Simulation summary

hydroxylated alpha-Al2O3 (0001) surface with 15.3 bridging OH groups per square nanometre, reaction O-H* + VO(OiPr)3 → O-VO(OiPr)2* + iPrOH (first ligand exchange), 1.37 nm² surface cell
functional: transition-state theory on HSE06-D3(BJ)//r²SCAN+rVV10
remark: r2SCAN+rVV10 missed its lab check on barriers
lg(k/s⁻¹), adsorbed state → TS, at 100 °C: -2.0
lg(k/s⁻¹), adsorbed state → TS, at 200 °C: 1.0
lg(k/s⁻¹), adsorbed state → TS, at 300 °C: 2.9
lg(k/s⁻¹), adsorbed state → TS, at 400 °C: 4.3